[PBE] Ti4PbSrBa2O12 (Cm): mixing energy relative to BaSrTi2O6 and BaPbTi2O6 in the Cm structure = 1.076 meV per atom